Simulation summary

monoclinic HfO2, Sn(Hf)–V(O) pair | r2SCAN | binding energy of the complex for (Sn(Hf)-V(O))^2+ formed from Sn(Hf)^0 + V(O)^2+ (isolated defects minus complex) 0.36 eV | binding energy of the complex for (Sn(Hf)-V(O))^0 formed from Sn(Hf)^0 + V(O)^0 (isolated defects minus complex) 2.02 eV | binding energy of the complex for (Sn(Hf)-V(O))^- formed from Sn(Hf)^- + V(O)^0 (isolated defects minus complex) 2.10 eV | binding energy of the complex for (Sn(Hf)-V(O))^2- formed from Sn(Hf)^2- + V(O)^0 (isolated defects minus complex) 1.39 eV